We ran r2SCAN+rVV10 on a free-standing (101) film of 8 cation layers cut from polar orthorhombic (Pca21) ZrO2 (polar axis c, with 2 × (OH⁻ added on the positive face and H⁺ added on the negative face) per 37 Å² cell) (remark: not checked against measurements; it may have no barrier to the lower form; only metastable) and found that its cation-plane spacing d(1–2), numbered inwards from the face at the positive end of the polarisation is 1.649 Å, its cation-plane spacing d(2–3), numbered inwards from the face at the positive end of the polarisation is 1.919 Å, its cation-plane spacing d(3–4), numbered inwards from the face at the positive end of the polarisation is 1.715 Å, its cation-plane spacing d(4–5), numbered inwards from the face at the positive end of the polarisation is 1.875 Å, its cation-plane spacing d(5–6), numbered inwards from the face at the positive end of the polarisation is 1.703 Å and its cation-plane spacing d(6–7), numbered inwards from the face at the positive end of the polarisation is 1.908 Å.